Computed values

In2AlP3(010) (#8), 18.3 Å slab by HSE06 hybrid DFT => calculated lowest direct bandgap 2.171 eV
K3VO4 (tripotassium vanadate) (#121), (100)-oriented surface, 11.1 Å slab by HISS => calculated lowest direct bandgap 5.023 eV